First-principles data

- TiLi₂K₂S₄ (space group No. 132): DD-RSH-CAM calculated excess of the least direct gap over the band gap by DD-RSH-CAM 0.00 eV
- Si₂O₇S (space group No. 92): DD-RSH-CAM calculated excess of the least direct gap over the band gap by DD-RSH-CAM 0.00 eV
- ordered ZnTe₀.₅S₀.₅ (space group No. 26): DD-RSH-CAM with spin-orbit coupling calculated excess of the least direct gap over the band gap by DD-RSH-CAM 0.00 eV
- SnRbSb (space group No. 186): DD-RSH-CAM with spin-orbit coupling calculated excess of the least direct gap over the band gap by DD-RSH-CAM 0.06 eV
- CsK2P (space group Fm-3m): DD-RSH-CAM with spin-orbit coupling calculated excess of the least direct gap over the band gap by DD-RSH-CAM 0.00 eV
- Li₄NF (space group No. 125): DD-RSH-CAM calculated excess of the least direct gap over the band gap by DD-RSH-CAM 0.21 eV
- hexagonal zinc sulphide: DD-RSH-CAM with spin-orbit coupling calculated excess of the least direct gap over the band gap by DD-RSH-CAM 0.00 eV
- ScHS (space group No. 194): DD-RSH-CAM calculated excess of the least direct gap over the band gap by DD-RSH-CAM 0.00 eV
- Au₃BiI₆ (space group No. 149): DD-RSH-CAM with spin-orbit coupling calculated excess of the least direct gap over the band gap by DD-RSH-CAM 0.03 eV
- SnCaSe₂ (space group No. 166): DD-RSH-CAM with spin-orbit coupling calculated excess of the least direct gap over the band gap by DD-RSH-CAM 0.00 eV
- Tl3SbS3 (space group R3m): DD-RSH-CAM with spin-orbit coupling calculated excess of the least direct gap over the band gap by DD-RSH-CAM 0.10 eV
- InMgKSb₂ (space group No. 119): DD-RSH-CAM with spin-orbit coupling calculated excess of the least direct gap over the band gap by DD-RSH-CAM 0.07 eV
- (NH4)2(Br3)Br (space group P-42m): DD-RSH-CAM with spin-orbit coupling calculated excess of the least direct gap over the band gap by DD-RSH-CAM 0.00 eV
- AlNaS₂ (space group No. 122): DD-RSH-CAM calculated excess of the least direct gap over the band gap by DD-RSH-CAM 0.00 eV
- cotunnite-type calcium chloride: DD-RSH-CAM calculated excess of the least direct gap over the band gap by DD-RSH-CAM 0.02 eV
- BeCa₂N₂ (space group No. 12): DD-RSH-CAM calculated excess of the least direct gap over the band gap by DD-RSH-CAM 0.02 eV
- NaGeB₃ (space group No. 8): DD-RSH-CAM with spin-orbit coupling calculated excess of the least direct gap over the band gap by DD-RSH-CAM 0.24 eV
- magnesium sulphate (space group No. 63): DD-RSH-CAM calculated excess of the least direct gap over the band gap by DD-RSH-CAM 0.10 eV
- AgC (space group No. 187): DD-RSH-CAM with spin-orbit coupling calculated excess of the least direct gap over the band gap by DD-RSH-CAM 1.62 eV
- InCl (space group Cmcm): DD-RSH-CAM with spin-orbit coupling calculated excess of the least direct gap over the band gap by DD-RSH-CAM 0.13 eV
- Ba3BiO3Br3 (space group R3m): DD-RSH-CAM with spin-orbit coupling calculated excess of the least direct gap over the band gap by DD-RSH-CAM 0.14 eV
- ZnKP (space group No. 194): DD-RSH-CAM with spin-orbit coupling calculated excess of the least direct gap over the band gap by DD-RSH-CAM 0.00 eV
- CaAl2Si2-type Cd₂BaAs₂: DD-RSH-CAM with spin-orbit coupling calculated excess of the least direct gap over the band gap by DD-RSH-CAM 0.00 eV
- AlRbCs₂Br₆ (space group No. 225): DD-RSH-CAM with spin-orbit coupling calculated excess of the least direct gap over the band gap by DD-RSH-CAM 0.00 eV
- KMgAlP2 (space group I-4m2): DD-RSH-CAM calculated excess of the least direct gap over the band gap by DD-RSH-CAM 0.28 eV
- rock-salt strontium telluride: DD-RSH-CAM with spin-orbit coupling calculated excess of the least direct gap over the band gap by DD-RSH-CAM 0.86 eV
- Bi2TeO6 (space group P21/c): DD-RSH-CAM with spin-orbit coupling calculated excess of the least direct gap over the band gap by DD-RSH-CAM 0.11 eV
- MgCsP (space group No. 129): DD-RSH-CAM with spin-orbit coupling calculated excess of the least direct gap over the band gap by DD-RSH-CAM 0.04 eV
- lithium fluoride (space group No. 225): DD-RSH-CAM calculated excess of the least direct gap over the band gap by DD-RSH-CAM 0.00 eV
- BaNaAs (space group No. 129): DD-RSH-CAM with spin-orbit coupling calculated excess of the least direct gap over the band gap by DD-RSH-CAM 0.11 eV
- AlSiSe₃ (space group No. 148): DD-RSH-CAM with spin-orbit coupling calculated excess of the least direct gap over the band gap by DD-RSH-CAM 0.38 eV
- rhombohedral lanthanum gallate (space group No. 167): DD-RSH-CAM with spin-orbit coupling calculated excess of the least direct gap over the band gap by DD-RSH-CAM 0.08 eV